Simulation summary

crystal	case	method	remark	surface-modification-induced change in vacuum level relative to the electrostatic potential at the slab center [eV]
hydroxyl-terminated anatase TiO2(001) (4.7 μ1-OH nm⁻²) after HCl adsorption at 3.1 nm⁻²	1.28 nm² cell	HSE06//r2SCAN+rVV10	-	0.11
initially bare MgO(100) surface at HBr coverage of 8.5 nm⁻²	1.41 nm² cell	rev-vdW-DF2//r2SCAN+rVV10	a rebuilt layer, which a real surface needn't reach	2.22
initially bare diamond(100), with symmetric dimers (2×1), after adsorbing 23.7 O per nm²	1.01 nm² cell	HSE06//r2SCAN+rVV10	a rebuilt layer, which a real surface needn't reach; r2SCAN+rVV10 missed its lab check on level shifts; r2SCAN+rVV10's magnetism here may be an artefact	3.49
β-Si3N4(0001) with 6.0 NH2 and 6.0 NH per nm², after replacing 2.0 NH2 per nm² by F	1.50 nm² cell	r2SCAN+rVV10	-	0.55